1. one Fe atom on free-standing monolayer 1T-HfS2 with one S vacancy in the upper face, where it lands from above, in a periodic sheet of 47 atoms: HSE06+rVV10 on r2SCAN+rVV10 geometries absolute HOMO level on the vacuum scale, atom side -5.31 eV, bottom empty electronic level, measured from the vacuum level on the side where the atom sits -4.69 eV
2. aqueous deprotonation with ligand loss [CoCl(H₂O)₅]⁺ → [CoCl(OH)(H₂O)₃] + H₂O + H⁺: PBE0-D3(BJ)/SMD//B3LYP-D4 with no outer waters and a literature proton hydration energy (remark: the same calculation in ωB97M-V/SMD missed its lab check; the method's mean absolute error on like measurements is 4.1 log units) dissociation constant (pKa, 25 °C) 10.2
3. adsorbed BC on Si-terminated TaSi₂(101̄2): optB88-vdW//rev-vdW-DF2 (remark: the same calculation in rev-vdW-DF2 missed its lab check) E_f [BH₃(g)/CH₄(g)/H₂(g) reference] 0.46 eV
4. amorphous HfO₂ with 6.7 OH/nm², tetrakis(dimethylamido)hafnium adsorbed on a full inhibitor layer of (diethylamino)trimethylsilane (bound by SiMe3(NEt2) + H* → SiC3H9* + C4H11N; 2.5 per nm²), cell footprint 1.19 nm²: transition-state theory on rev-vdW-DF2//r2SCAN+rVV10 (remark: not checked against measurements; one patch of a glass that a learned potential made; with estimated vibrations) log10 of the first-order rate constant for molecular desorption in s⁻¹ at 150 °C 11.8
5. Sn ad-cluster of 6 atoms on W(110), lowest-energy structure found, unreacted with the surface: r2SCAN+rVV10 (remark: this method missed its lab check; a larger cell may hold a lower, longer shape) Eb/n relative to isolated adatoms (positive = attractive) 0.12 eV, detachment energy of one atom to an isolated adatom 0.08 eV, binding energy per atom relative to free atoms (positive = bound) 4.81 eV, reaction energy for dissociation into adsorbed fragments of 4 and 2 atoms -0.15 eV, reaction energy for dissociation into adsorbed fragments of 3 and 3 atoms -0.12 eV
6. Co at the fcc Rh Σ5 (210)[001] symmetric tilt GB, A = 0.81 nm² per solute: r2SCAN (remark: this method missed its lab check) min E_seg vs. substitutional solute in bulk Rh (E_seg < 0: segregation favored) -0.26 eV
7. InF₃(011̄2) surface, reaction In(OCH3)* + F* + CH3OH(g) → In(OCH3)2* + HF(g) at a top In atom (originally bonded to 6 F), simulation cell with a 1.17 nm² cross-section parallel to the surface: RPBE//r2SCAN+rVV10 (remark: not checked against measurements) reaction energy of the ligand uptake step 0.52 eV
8. O-vacancy defect near the Hf₀.₅Zr₀.₅O₂(100) (orthorhombic)/SiO₂ (amorphous) interface, 5.0 Å into the amorphous SiO2 from interface 1, total charge 0, reaction: Si-Si + a free H atom → Si• + H-Si, or a bridge of H: RPBE + transition-state theory with a kT/h prefactor (remark: one path at one site in one model; may include a change elsewhere in the stack; not checked against measurements) log10(k_rev/s⁻¹) with zero-point energy correction at 125 °C -3.7, log10(k_rev/s⁻¹) with zero-point energy correction at 400 °C 3.3
9. aqueous [Pb(HPO4)(H2O)3], pyramidal, with the ion at the apex, singlet, ligand bound by 1 phosphoryl O, protonated at phosphoryl O; ligand, in any protonation state: phosphate: ωB97M-V/SMD//B3LYP-D4 with 12 explicit outer waters combined IAO charge of all outer-sphere H2O molecules -0.12 e
10. AlN(10-10), with one OH on each top Al and one H on each top N, after adsorbing 6.5 HF per nm², reaction HF(g) → HF(surface, split or whole), simulation cell with a 0.93 nm² cross-section parallel to the surface: rev-vdW-DF2//r2SCAN+rVV10 (remark: not checked against measurements; a rebuilt layer, which a real surface needn't reach; the starting surface has a lower form) coverage-averaged reaction energy, 0 → this coverage -2.02 eV, ΔEr averaged over the coverage interval starting at 4.3 nm⁻² and ending at this coverage -1.67 eV
11. wurtzite ZnO with 16.7% Mg on the cation sublattice, (0001) film, +3% biaxial strain, one Zn₄₀Mg₈O₄₈ SQS: LDA (remark: not checked against measurements) thickness-extensional coupling factor squared, k_t² 22.0 %
12. amorphous oxide with a metal composition of In:Ga:Zn = 1:4:1, O atom (bonded to 2 Ga and 1 Zn; 3.43 Å from the defect) at an O vacancy holding one H (charge +1; as H on metal; the missing O was bonded to 3 Ga; nearest metals Ga at 1.8 Å, Ga at 2.3 Å, Ga at 2.8 Å, Ga at 3.0 Å and Ga at 3.1 Å): r2SCAN (remark: not checked against measurements; a learned potential made the glass; without the cell's charged background, about 0.2 eV higher per unit of positive charge; with the core hole its sign may differ) initial-state O 1s core-level binding energy shift relative to the O average in the defect-free film -0.42 eV, initial-state O 1s core-level binding energy shift relative to the same atom in the defect-free structure -0.06 eV
13. one Cl atom replacing one O atom in amorphous In-Ga-Zn oxide (In:Ga:Zn atomic ratio 1:2:1), at an O site originally bonded to Ga at 1.84 Å, Zn at 1.88 Å, Ga at 1.88 Å, Fermi level at the conduction band minimum, against ½Cl2 and ½O2: HSE06 (relaxed in HSE06) (remark: a learned potential made the glass; not checked against measurements; one site in one model; may include the glass's own relaxation) charged-state formation energy (q = +1) 2.29 eV
14. intermediate in the aqueous cleavage of the Ge-O bond of Ge(OH)3-OGe(OH)3 (a cluster model of GeO2) by HO2⁻ (keeping its O-O bond), 3 further explicit waters, etchant at 1 mol/L, associative path; at this point: adduct: B3LYP-D4/C-PCM internuclear distance of the scissile Ge–O bond to the leaving group 1.879 Å
15. an O vacancy near the interface of amorphous HfO2 on amorphous In3GaZn2O8, 6.4 Å into the amorphous In3GaZn2O8 from interface 1, total charge +2, reaction: H in the O vacancy + H on a nearby anion → the vacancy + H2: r2SCAN + transition-state theory with a kT/h prefactor (remark: one path at one site in one model; an end point may not be fully relaxed; the reactants have a lower arrangement; not checked against measurements) base-10 logarithm of the zero-point-corrected forward rate in s⁻¹ at 125 °C -2.3, base-10 logarithm of the zero-point-corrected forward rate in s⁻¹ at 400 °C 4.1
16. surface reaction SiH₃I* → SiH₃* + I* on the Si-terminated IrSi(011) surface (axes b < a < c): optB88-vdW//rev-vdW-DF2 (remark: not checked against measurements) reaction energy E_rxn, non-interacting separate adsorbates -1.50 eV
17. the gas-phase dissociative ionization e⁻ + CHClBrI → CHBrI + Cl⁺ + 2 e⁻: PBE0-D3(BJ)//ωB97X-D3(BJ) thermochemical threshold at 0 K 16.06 eV
18. reaction Ru(dmbd)* → Ru* + dmbd* on Ru(10-15), dmbd: 2,3-dimethylbutadiene: rev-vdW-DF2 r(Ru···C) of the scissile bond in the transition structure 2.27 Å, magnitude of the imaginary vibrational wavenumber at the saddle point, slab kept rigid 81 cm⁻¹, q_ads(TS), net Bader charge -0.33 e, zero-point energy correction to the forward activation energy 0.00 eV
19. amorphous Si₃N₄ film surface (4.3 NH₂/nm² and 4.3 NH/nm²) against amorphous SiO₂ film surface (4.1 OH/nm²), initial uptake of (1,3-cyclohexadiene)(p-cymene)ruthenium with no inhibitor, precursor supplied at 10 Pa: transition-state theory on r2SCAN+rVV10 (no better than guessing on published processes) (remark: this method missed its lab check on sticking probabilities; first steps on ideal surfaces, not a film's selectivity; one patch of a glass that a learned potential made; the limits are for a further step that takes 1 s or no time; the slab has a lower form; this approach missed its lab check on selectivity; uptake on Si3N4 may be too low; uptake on SiO2 may be too low) lower-bound log₁₀ uptake-rate ratio, Si₃N₄/SiO₂, at 150 °C -16.3, lower-bound log₁₀ uptake-rate ratio, Si₃N₄/SiO₂, at 250 °C -15.5, lower-bound log₁₀ uptake-rate ratio, Si₃N₄/SiO₂, at 350 °C -14.9, upper bound on log10(r_Si₃N₄/r_SiO₂) at 150 °C -5.1, upper bound on log10(r_Si₃N₄/r_SiO₂) at 250 °C -1.2, upper bound on log10(r_Si₃N₄/r_SiO₂) at 350 °C 1.5
20. reduced-density amorphous InGaZnO₄ (ρ = 5.53 g cm⁻³), In atom (neighbours O at 2.11, 2.15, 2.18, 2.21, 2.21 and 2.24 Å; nearest metal Ga at 2.94 Å; 4.65 Å from the defect) at an O vacancy (charge +1; the missing O was bonded to 2 Ga and 3 Zn; nearest metals Ga at 1.6 Å, Zn at 2.3 Å, Zn at 2.4 Å, Ga at 2.4 Å and Zn at 2.4 Å): HSE06 on r2SCAN geometries (remark: a learned potential made the glass; this form is never the stable one in HSE06) s-orbital spin population in the atom's PAW sphere 0.003 electrons, np↑ − np↓ within the atomic PAW sphere 0.001 electrons, d spin density integrated over the atom's PAW sphere 0.001 electrons
21. wurtzite gallium(III) nitride [P6₃mc], interstitial W (Wᵢ), charge +3, spin 1/2, about Cs symmetry, nucleus: N with 4 Ga at 1.94 to 2.08 Å and 1 W at 2.48 Å, 2.48 Å from the atom with the most spin: PBEsol on HSE06 geometries a_iso(¹⁴N) -4.47 MHz, dipolar hyperfine coupling T of ¹⁴N (A∥ = A_iso + 2T) -0.96 MHz, ¹⁴N nuclear quadrupole coupling constant 0.19 MHz, N↑ − N↓ in the atom's Voronoi cell 0.015 electrons
22. the reaction CH3OH* → CH3* + OH* on Mo(110) precovered with 10.7 F per nm², 1.12 nm² cell: harmonic transition-state theory on r2SCAN+rVV10//rev-vdW-DF2 (remark: the same calculation in rev-vdW-DF2 missed its lab check on clean surfaces' barriers; the layer has a lower arrangement that the search missed; counts from the reactant's rearranged layer; the top may be too high, as its layer is in a higher form than the reactant's; any barrier to entering the layer is left out) log10 of the reactive sticking coefficient at 300 °C, neglecting site blocking by the layer -0.4
23. MFM capacitor at V = 0 (film: Pca21 Hf₀.₅Zr₀.₅O₂ (001), both electrodes: Zr (0001)), hcp zirconium strained onto a cation-ordered film of 8 cation planes, sharp-interface monodomain model, polarization relative to the cubic CaF₂-type structure: RPBE on r2SCAN+rVV10 geometries (remark: not checked against measurements; the electrode is strained by up to 6.6%; an electrode reconstructed) out-of-plane electric field Ez inside the film (negative if antiparallel to P) 2.5 MV/cm
24. HCl-adsorbed bixbyite In₂O₃(111) (10.1 HCl/nm², initially bare), simulation cell with a 1.78 nm² cross-section parallel to the surface: r2SCAN+rVV10 (remark: a rebuilt layer, which a real surface needn't reach) mean Bader charge of added Cl bonded to 1 In -0.60 e, mean bonded Cl-In interatomic distance, added Cl attached to 1 In 2.381 Å